[r²SCAN+rVV10] Fr6I2Cl3 [C2/m]: distance between the nearest francium and chlorine atoms = 3.54 Å, distance between the nearest francium and iodine atoms = 3.86 Å
[DFT (r2SCAN)] Co₂RuIr₂ [P-3m1]: Co–Co nearest-neighbor distance = 2.42 Å, distance between the nearest cobalt and iridium atoms = 2.63 Å, Ru–Ru nearest-neighbor distance = 2.66 Å
[DFT (r2SCAN)] Hf₄GeSi [P4/mcc]: Ge–Ge nearest-neighbor distance = 2.61 Å, Si–Si nearest-neighbor distance = 2.61 Å, distance between the nearest hafnium and silicon atoms = 2.79 Å
[DFT (r2SCAN)] TlNpF₅ [Immm]: distance between the nearest neptunium and fluorine atoms = 2.11 Å, distance between the nearest thallium and fluorine atoms = 2.71 Å
[DFT (r2SCAN)] CeP₆N₁₂H₄ [Fmm2]: distance between the nearest nitrogen and hydrogen atoms = 1.02 Å, distance between the nearest phosphorus and nitrogen atoms = 1.59 Å, distance between the nearest cerium and nitrogen atoms = 2.62 Å
[r²SCAN+U] Li₄CoPtO₆ [C2]: distance between the nearest cobalt and oxygen atoms = 1.89 Å, distance between the nearest platinum and oxygen atoms = 2.01 Å, distance between the nearest lithium and oxygen atoms = 2.04 Å
[r²SCAN+rVV10] MnNbS₄ [C2/m]: distance between the nearest manganese and sulfur atoms = 2.37 Å, distance between the nearest niobium and sulfur atoms = 2.43 Å
[r²SCAN+rVV10] KUOS2 [P21/m]: distance between the nearest uranium and oxygen atoms = 1.84 Å, distance between the nearest uranium and sulfur atoms = 2.66 Å, distance between the nearest potassium and oxygen atoms = 2.67 Å
[r²SCAN+rVV10] C₆H₁₀Br₂Cl₂CuN₈ [P2₁/c]: distance between the nearest carbon and hydrogen atoms = 1.08 Å, N–N nearest-neighbor distance = 1.28 Å, distance between the nearest carbon and nitrogen atoms = 1.32 Å, distance between the nearest carbon and chlorine atoms = 1.79 Å, distance between the nearest copper and nitrogen atoms = 1.96 Å, distance between the nearest copper and bromine atoms = 2.47 Å
[DFT (r2SCAN)] BaPdP₂ [Cmcm]: distance between the nearest palladium and phosphorus atoms = 2.42 Å, P–P nearest-neighbor distance = 2.47 Å, distance between the nearest barium and phosphorus atoms = 3.27 Å
[r²SCAN+U+rVV10] Mn₅VCl₁₂ [C2/m]: distance between the nearest vanadium and chlorine atoms = 2.50 Å, distance between the nearest manganese and chlorine atoms = 2.54 Å
[r²SCAN+rVV10] Li₂CuAt₃ [Cc]: distance between the nearest copper and astatine atoms = 2.70 Å, distance between the nearest lithium and astatine atoms = 2.82 Å
[DFT (r2SCAN)] La₄Mg [I4/mmm]: distance between the nearest lanthanum and magnesium atoms = 3.46 Å, La–La nearest-neighbor distance = 3.76 Å
[DFT (r2SCAN)] Sc₂Ir₁₂P₇ [P-6]: distance between the nearest iridium and phosphorus atoms = 2.24 Å, distance between the nearest scandium and iridium atoms = 2.94 Å, distance between the nearest scandium and phosphorus atoms = 2.94 Å
[DFT (r2SCAN)] Pb₄LaSb₃O₁₃ [R3m]: distance between the nearest antimony and oxygen atoms = 1.94 Å, distance between the nearest lead and oxygen atoms = 2.27 Å, distance between the nearest lanthanum and oxygen atoms = 2.38 Å
[r²SCAN+U+rVV10] MoHC₂O₃Cl₆ [P-1]: distance between the nearest molybdenum and chlorine atoms = 2.32 Å
[DFT (r2SCAN)] CaYRh₂ [P4/mmm]: distance between the nearest calcium and rhodium atoms = 2.94 Å, distance between the nearest yttrium and rhodium atoms = 2.94 Å
[DFT (r2SCAN)] SrAu₃Al₃ [Pmmn]: distance between the nearest gold and aluminum atoms = 2.56 Å, distance between the nearest strontium and gold atoms = 3.24 Å
[r²SCAN+rVV10] Nb₂SeS₃ [P3m1]: distance between the nearest niobium and sulfur atoms = 2.47 Å, distance between the nearest niobium and selenium atoms = 2.60 Å
[r²SCAN+U] LiY₂FeO₆ [R-3]: distance between the nearest iron and oxygen atoms = 1.84 Å, distance between the nearest lithium and oxygen atoms = 2.00 Å, distance between the nearest yttrium and oxygen atoms = 2.24 Å
[r²SCAN+rVV10] LaInGeS₄ [P2₁]: distance between the nearest germanium and sulfur atoms = 2.20 Å, distance between the nearest lanthanum and sulfur atoms = 2.93 Å, distance between the nearest indium and sulfur atoms = 2.99 Å
[DFT (r2SCAN)] TlBi₃V₂O₁₀ [P1]: distance between the nearest vanadium and oxygen atoms = 1.65 Å, distance between the nearest bismuth and oxygen atoms = 2.14 Å, distance between the nearest thallium and oxygen atoms = 2.66 Å
[DFT (r2SCAN)] Pd₅Te₂ [C2/m]: distance between the nearest palladium and tellurium atoms = 2.68 Å
[DFT (r2SCAN)] ThCoBi [F-43m]: distance between the nearest cobalt and bismuth atoms = 2.86 Å, distance between the nearest thorium and cobalt atoms = 2.86 Å